Calculated properties

Formula, System, Functional, HOMO energy level (E_HOMO) [eV], Energy of the lowest unoccupied molecular orbital (which may be diffuse) [eV], Continuum solvation energy [kJ/mol], Molecular dipole moment referenced to the center of mass [D]
[Ni(NO2)(H2O)4]+ in water, "distorted octahedral, triplet, ligand bound by 2 O; ligand, in any protonation state: nitrite", ωB97M-V/SMD//B3LYP-D4 with no outer waters, -10.102, 0.530, -352.3, 11.40
aqueous [Zn(C2H3N3)2(H2O)4]²⁺, "octahedral, singlet, ligand bound by 2 ring N, protonated at ring N ×2; ligand, in any protonation state: 1,2,4-triazole", ωB97M-V/SMD//B3LYP-D4 with no outer waters, -10.593, 0.425, -732.2, 1.51
[Hg(OH)(H2O)2]+ in water, "distorted T-shaped, singlet", ωB97M-V/SMD//B3LYP-D4 with no outer waters, -11.129, -0.197, -359.3, 8.82
[Ru(C2H7NO)2(H2O)2]3+ in water, "octahedral, doublet, ligand bound by 2 alcohol OH and 2 amine N, protonated at coordinated alcohol O ×2; ligand, in any protonation state: ethanolamine", ωB97M-V/SMD//B3LYP-D4 with no outer waters, -10.414, -1.587, -1758.6, 3.87
[Cu(C3H4N2)(H2O)3]+ in water, "roughly seesaw, singlet, ligand bound by 1 ring N, protonated at ring N; ligand, in any protonation state: pyrazole", ωB97M-V/SMD//B3LYP-D4 with no outer waters, -8.562, 0.515, -252.0, 6.27
[AlF4(H2O)2]− in water, "octahedral, singlet", ωB97M-V/SMD//B3LYP-D4 with no outer waters, -11.552, 0.632, -395.3, 14.15
[Ir(NH3)4(H2O)2]3+ in water, "octahedral, singlet", ωB97M-V/SMD//B3LYP-D4 with no outer waters, -10.246, 0.449, -1859.4, 0.45
[VOCl(H2O)4]+ in water, "distorted octahedral, doublet", ωB97M-V/SMD//B3LYP-D4 with no outer waters, -10.048, 0.021, -399.3, 15.08